Computed values

PBEsol predicts that a neutral N interstitial in HfCo4Ag (space group F-43m) (24-atom cell, from the pure elements) has an energy of formation of 0.38 eV.
r2SCAN+D3(BJ) gives the neutral S vacancy (site 2 of 5) in trigonal Mo3VS5Se3 (space group P3m1, #156) (relative to the pure elements, supercell of 36 atoms) an energy of formation of 3.49 eV.
PET-OMAD-S (machine-learned potential) predicts that neutral Ga on the As site in monoclinic Ga4N2PAs (space group Pm, #6) (relative to the pure elements, supercell of 32 atoms) has an energy of formation of 0.83 eV.
r2SCAN predicts that a neutral Pt interstitial in Ca4Pt3 (space group R-3m) (28-atom cell, Pt-rich) has an energy of formation of -1.17 eV.
r2SCAN gives the neutral Ti vacancy (next to 8 Ni and 6 Ti) in tetragonal Ti3MoNi2 (space group P4/mmm, #123) (relative to the pure elements, supercell of 24 atoms) an energy of formation of 2.38 eV.
HSE06 predicts that the neutral S vacancy (site 4 of 4) in trigonal ordered W0.75Mo0.25SSe0.5Te0.5 (space group P3m1, #156) (relative to the pure elements, supercell of 36 atoms) (remark: doubtful: it includes the strain energy of another functional's geometry) has an energy of formation of 3.75 eV.
PBEsol predicts that neutral As on the Ga site (next to 2 P and 2 Sb) in orthorhombic ordered GaP0.25As0.25Sb0.5 (space group Pmm2, #25) (relative to the pure elements, supercell of 32 atoms) has an energy of formation of 1.35 eV.
optB86b-vdW gives a neutral Mg vacancy (site 2 of 4) in MgZnSe2 (space group Cm) (32-atom cell, from the pure elements) (remark: doubtful: it includes the strain energy of another functional's geometry) an energy of formation of 4.89 eV.
HSE06 gives the neutral Y vacancy (site 1 of 3) in tetragonal Y8S7 (space group I4/mmm, #139) (sulfur-rich, 30 atoms/cell) (remark: doubtful: it includes the strain energy of another functional's geometry) an energy of formation of -2.74 eV.
r2SCAN+D3(BJ)+SOC gives the neutral Ag vacancy in tetragonal AgIn3As2Se2 (space group P-4m2, #115) (relative to the pure elements, supercell of 32 atoms) an energy of formation of 0.79 eV.
HSE06 gives the neutral O vacancy (next to 1 Nb and 2 Zr) in monoclinic ZrNbNO3 (space group P2_1, #4) (relative to the pure elements, supercell of 24 atoms) an energy of formation of 5.50 eV.
r2SCAN gives a neutral Pb vacancy (next to 3 S and 3 Te) in Pb2STe (space group P-1) (32-atom cell, from the pure elements) (remark: doubtful) an energy of formation of 2.06 eV.
PET-OMat-S (machine-learned potential) gives neutral Co on the Si site in tetragonal GdCo2Si2 (space group I4/mmm, #139) (relative to the pure elements, supercell of 40 atoms) an energy of formation of 2.16 eV.
PBEsol predicts that the neutral Mg vacancy in monoclinic ordered MgIn0.5Al1.5O4 (space group C2/m, #12) (relative to the pure elements, supercell of 28 atoms) has an energy of formation of 8.45 eV.
AM05 gives a neutral Si-on-Ru antisite in SrRuSi3 (space group I4mm) (25-atom cell, from the pure elements) (remark: doubtful: it includes the strain energy of another functional's geometry) an energy of formation of 0.76 eV.
PBEsol gives the neutral Sr vacancy in trigonal SrLaAg2Ge2 (space group P-3m1, #164) (relative to the pure elements, supercell of 24 atoms) an energy of formation of 3.77 eV.